First-principles data

formula; case; functional; remark; log10 of the rate constant of the reaction from the adsorbed state in s⁻¹ (250 °C)
a-HfO2 with a surface OH coverage of 6.7 per nm²; "reaction [C4H10O3Si]H* + HfCl4 → [C4H10O3Si]HfCl3* + HCl at a full inhibitor layer of butyltrihydroxysilane (bound by Si(nBu)(OH)3 + OH* → SiC4H11O3* + H2O; 4.2 per nm²), less one molecule per cell,, A = 1.19 nm², P = 10 Pa"; transition-state theory on ωB97M-V//r2SCAN+rVV10; "not checked against measurements; an unconfirmed saddle; one patch of a glass that a learned potential made; the reference layer relaxed to a lower form; with estimated vibrations"; -1.1